First-principles data

hydroxylated α-cristobalite SiO₂(101) (single silanols, 4.9 OH/nm²), O atom (in a molecule with no bond to the surface; bonded to H and C; donating an H bond to O) of intact adsorbed EtCOOH, θ = 0.61 nm⁻² by r2SCAN+rVV10 → bond length O-H 0.99 Å, bond length O-C 1.32 Å, hydrogen-bond length from H to its acceptor (donated to O) 1.71 Å, height above the adsorbate-free surface's top heavy atom 1.4 Å
the reaction Ru(C2H5)Cp(CO)2* → Ru(C2H4)Cp(CO)2* + H* on Ru(0001) by r2SCAN+rVV10//rev-vdW-DF2 (remark: this method puts whole depositions too far uphill) → reaction energy (each species adsorbed separately) -1.67 eV
Pca2_1 HfO₂ (111) slab in vacuum (3 cation layers), polar c axis, 1 O²⁻ moved from the negative face to the positive face per 1×2 surface supercell of 90 Å² by r2SCAN+rVV10 (remark: not checked against measurements) → effective coordination number in cation layer 1 (counted from the polarization's positive face) 5.8, effective coordination number in cation layer 2 (counted from the polarization's positive face) 6.7, effective coordination number in cation layer 3 (counted from the polarization's positive face) 5.7
B + Sb system (two neutral atoms in free space), lowest state identified, atoms colliding head-on, vs. initial relative kinetic energy by scalar-relativistic PBE0 (remark: not checked against measurements) → distance of closest approach (at 1 eV) 1.583 Å, distance of closest approach (at 3 eV) 1.499 Å, distance of closest approach (at 10 eV) 1.330 Å, distance of closest approach (at 30 eV) 1.107 Å, distance of closest approach (at 100 eV) 0.834 Å, distance of closest approach (at 300 eV) 0.615 Å
C [Fd-3m], Hf on C's site, neutral, 1e20 defects/cm³, 300 K, relaxation-time approximation by r2SCAN + T-matrix and Boltzmann transport (remark: this method missed its lab check) → phonon frequency (below which 50% of the heat is carried) 14 THz, phonon mean free path (below which 50% of the heat is carried) 98 nm
amorphous InGaZnO₄ surface with an OH density of 6.9 nm⁻², reaction HfCl4 → HfCl3* + Cl*, 1.16 nm² supercell, gas pressure 10 Pa by transition-state theory on HSE06-D3(BJ)//r2SCAN+rVV10 (remark: r2SCAN+rVV10 missed its lab check on sticking probabilities; a lower path may exist; an unconfirmed saddle; includes a rearrangement of the surface; one patch of a glass that a learned potential made; other bonds change too; the adsorbed molecule has a nearly broken bond; the product can fall back, so it assumes a further step that takes 1 s; the slab has a lower form; with estimated vibrations) → log10 of the net rate per site in s⁻¹, ignoring competing reactions (150 °C) -5.3, log10 of the net rate per site in s⁻¹, ignoring competing reactions (250 °C) -2.1, log10 of the net rate per site in s⁻¹, ignoring competing reactions (350 °C) -1.3, log10 of the net rate per site in s⁻¹, ignoring competing reactions (450 °C) -1.0
monoclinic (P21/c) ZrO2 with Al on 12.5% of the cation sites, Ge on 6.25% of the cation sites and compensating vacancies on 3.12% of the O sites, stress-free, one quasi-random Zr26Al4Ge2O62 cell by GGA-PBEsol (remark: not checked against measurements) → shortest edge of the pseudocubic cell 5.092 Å, middle edge of the pseudocubic cell 5.119 Å, longest edge of the pseudocubic cell 5.282 Å
phenol adsorbed on bare Si(100), with buckled dimers (p(2×2)), coverage 0.85 per nm², intact by HSE06-D3//r2SCAN+rVV10 (remark: the same calculation in r2SCAN+rVV10 missed its lab check) → adsorption energy (negative if bound) -1.84 eV
second transition state in the aqueous cleavage of the Ge-O bond of Ge(OH)3-OGeH3 (a cluster model of GeO2) by H2O2 (keeping its O-O bond), 3 further explicit waters, etchant at 1 mol/L, associative path; at this point: H transfer by ωB97M-V/SMD//B3LYP-D4 → Ge-O Wiberg bond order (bond to the leaving group) 0.71, intrinsic atomic orbital charge on the central Ge 1.72 e, intrinsic atomic orbital charge on the leaving O -0.92 e
gaseous Ir(NH3)⁺, triplet, cation of: ammineiridium by B2GP-PLYP-D3(BJ)//ωB97X-D3(BJ) (remark: the singlet is spin-contaminated, so the true gap is probably about twice this) → electronic energy of the singlet relative to the triplet 0.25 eV
the gas-phase dissociative electron attachment e⁻ + CF3I → CF3 + I⁻ by r2SCAN-D4//ωB97X-D3(BJ) (remark: not checked against measurements) → thermochemical threshold energy at 0 K -0.82 eV
loss of one H atom from adsorbed CH₃CC to the Mo(110) surface, leaving CH₂CC* and H* by harmonic transition-state theory on RPBE//rev-vdW-DF2 → log10 of the forward rate constant in s⁻¹ (200 °C) 5.4, log10 of the forward rate constant in s⁻¹ (300 °C) 6.7, log10 of the forward rate constant in s⁻¹ (400 °C) 7.6, log10 of the backward rate constant in s⁻¹ (300 °C, per site at unit coverages) 8.1
the gas-phase dissociative electron attachment e⁻ + Sc(MeCp) → Sc + MeCp⁻ by ωB97M-V//ωB97X-D3(BJ) (remark: not checked against measurements) → thermochemical threshold energy at 0 K 1.71 eV
alpha-alumina [R-3c, #167], N–vacancy defect pair (NO–VAl), charge -3, spin 1/2, about C1 symmetry, nucleus: O with 4 Al at 1.83 to 1.97 Å, 2.67 Å from the atom with the most spin by r2SCAN on HSE06 geometries → quadrupole coupling eQVzz/h of ¹⁷O 2.08 MHz, net spin on the atom (in its Voronoi cell) 0.018 electrons
4H-silicon carbide, B–F defect pair (BC–FC), 4H polytype, charge +1, spin 1/2, on the quasi-cubic site of C and the quasi-cubic site of C, about C1 symmetry, nucleus: Si with 4 C at 1.87 to 1.90 Å, 3.12 Å from the atom with the most spin by HSE (remark: this charge is never the stable one) → net spin on the atom (in its Voronoi cell) 0.017 electrons, net s spin on the atom (in its PAW sphere) 0.010 electrons, net p spin on the atom (in its PAW sphere) 0.002 electrons, net d spin on the atom (in its PAW sphere) 0.001 electrons
Be-doped rock-salt MgO (4 Be replacing Mg in 16 formula units), one special quasirandom structure, (111) epitaxial film, biaxial misfit strain -2%, P1 by r2SCAN+rVV10 (remark: not checked against measurements; for one orientation of the dopants) → strain energy relative to the stress-free cell 14.9 meV per formula unit, mean in-plane stress (positive if tensile) -5.4 GPa
the reaction SiH3Br* → SiH2Br* + H* on Si-terminated TaSi2(10-12) by r2SCAN+rVV10//rev-vdW-DF2 (remark: not checked against measurements) → reaction energy (each species adsorbed separately) -1.25 eV
gas-phase reaction Cu(hfac)(cod) → Cu(cod) + hfac, cod: 1,5-cyclooctadiene, hfac: hexafluoroacetylacetonate by r2SCAN+rVV10//PBE0-D3(BJ) (remark: not checked against measurements) → reaction enthalpy at 298 K 512.9 kJ/mol
interstitially incorporated Mo in amorphous GeSe₂, E_F = (E_VBM + E_CBM)/2 by HSE06 on r2SCAN geometries (remark: not checked against measurements; a learned potential made the glass; no lower charge was tried; the guest binds to a flaw of the glass in some cells) → most stable charge state 0.00 e
wurtzite AlN with Mg on 16.7% of the cation sites and Ta on 8.33% of the cation sites, (0001) film at -2% biaxial strain, one quasi-random Al36Mg8Ta4N48 cell, uniform polarization reversal through the layered hexagonal structure by r2SCAN+rVV10 → volume per cation site (at the transition state) 19.13 Å³, c/a ratio (at the transition state) 1.460, calculated band gap (at the transition state) 0.8 eV
bilayer WS₂ (0° twist, sliding from AbA BcB to AbA CaC), stacking order: bottom → top, anions: uppercase by optB86b-vdW (remark: the same calculation in r2SCAN+rVV10 missed its lab check; sensitive to the choice of valence shells) → width of a shear domain wall (Frenkel-Kontorova model) 4.32 nm
amorphous Nb₂O₅ network, reaction Nb-O + H2O → Nb-OH + H-O of one molecule with one Nb-O bond, at one 1.86 Å bond picked for a low transition state and for a low product, with the attacked Nb bonded to 5 O, and the leaving O to 2 Nb at an angle of 110° to the bond, at the transition state by r2SCAN+rVV10 (remark: a learned potential made the glass; other bonds change too; the attacked bond doesn't fully break) → Bader charge of the attacked Nb 2.82 e, Bader charge of the leaving O -1.16 e, Bader charge of the molecule's O -1.31 e, Bader charge of the transferred H 0.63 e
w-AlN:(Zn,O) with Zn substituting 8.33% of cations and O substituting 8.33% of anions, 0 GPa, Al₄₄Zn₄N₄₄O₄ quasirandom supercell, single configuration by r2SCAN+rVV10 (remark: not checked against measurements) → lattice constant a 3.112 Å, lattice constant c 4.991 Å
Au + Tl system (two neutral atoms in free space), zero of energy at infinitely separated atoms, lowest electronic state obtained by scalar-relativistic PBE0 (remark: not checked against measurements; lacks spin-orbit coupling, which matters here) → interaction energy (2 Å apart) 2.219 eV, interaction energy (2.2 Å apart) -1.135 eV, interaction energy (2.4 Å apart) -2.414 eV